First-principles data

With vdW-DF-cx, we obtain for intermetallic CoCuAl₂(110) surface (P4/mmm) (6.1 Å slab) (remark: doubtful: it includes the strain energy of another functional's geometry) a surface formation energy of 1.92 J/m2. With PBE, we obtain for L21 SnFeRu₂(110) surface (8.7 Å slab) (remark: doubtful: it includes the strain energy of another functional's geometry) a surface formation energy of 1.73 J/m2. With PBEsol, we obtain for Ga₂In₃P₃As₂(112̄0) surface (R3m) (8.2 Å slab) a surface formation energy of 0.61 J/m2. When K (Im-3m) is measured, the mean surface energy is 0.12 J/m². Calculations on body-centered cubic potassium metal(111) surface (16.8 Å slab) with PET-OMAD-S (machine-learned potential) yield a surface formation energy of 0.11 J/m2.